DFT results

Task: estimate the DFT-r2SCAN result for a Ni_Ge center in A15 Nb3Ge (1 out of 8).
Answer: lattice constant a 5.138 Å, doped-site bond distance d_avg, averaged over the 12 nearest neighbours 2.870 Å and relative change in mean atomic volume -0.515 %

Q: What does DFT-PBEsol give for B substituting for C (next to 3 Ti and 3 Zr) in Zr2Ti2VC5 (space group R-3m) (1 in 20)?
A: The DOS within ~0.4 eV of E_F is 0.274 states/eV per atom.

Task: estimate the DFT-HSE06 result for La3 Li4 O8 Sb1 (space group I4mm).
Answer: electron band mass 0.61 m_0

Q: What does DFT-PBEsol give for a (100)-oriented film of Au1 Fe2 Rh1 (film thickness ca. 8 Å, Miller indices {110} in the underlying tetragonal lattice, Ag substitution at the outermost Au positions)?
A: The net magnetic moment μ is 1.7 Bohr magnetons per atom.

Task: estimate the rVV10 result for a sheet of InGa3Se4 (space group P2/m) (1 layer) (remark: doubtful).
Answer: E_vac − E_CBM 4.6 eV

Task: estimate the rev-vdW-DF2 result for a neutral V_Se center (site 4 of 7) in ordered HfS0.25Se1.75 (space group P3m1) (calculated in a cell of 36 atoms) (remark: doubtful).
Answer: net μ_spin per cell 0.023 μB and largest local magnetic moment (spin contribution) 0.005 μB

Task: estimate the DFT-HSE06 result for CaRh3GaGe (space group P-6m2).
Answer: DOS within ~0.4 eV of E_F 0.342 states/eV per atom

Task: estimate the DFT-r2SCAN result for Ag substituting for Mg (site 3 of 3) in Mg3Cd3S5Se (space group Pm) (1 in 6).
Answer: lattice constant a 7.132 Å, length of lattice vector b 4.115 Å, unit-cell parameter c 10.06 Å, doped-site bond distance d_avg, averaged over the 4 nearest neighbours 2.540 Å and relative change in mean atomic volume 0.155 %

Task: estimate the r2SCAN+D3(BJ)-ATM result for Ru substituting for Al in rhombohedral LaAlO3 (space group R-3c) (1 in 8) (remark: doubtful: the run may have ended in a false, metastable or unconverged electronic or spin state).
Answer: largest local magnetic moment (spin contribution) 0.648 μB

Task: estimate the DFT (LDA) result for a Br_Se center in a sheet of Ni1 Se2 (x_Br = 5.56%).
Answer: E_vac − E_CBM 5.3 eV

Q: What does WC give for SrCo2N2 (space group I4/mcm)?
A: The average volume per atom is 15 Å3/atom.

Q: What does optB86b-vdW give for a Cl_Se center (site 3 of 3) in Mg2 S3 Se3 Zn4 (space group Pm) (1 out of 6) (remark: doubtful: it includes the strain energy of another functional's geometry)?
A: The energy of substitution is 0.9 eV.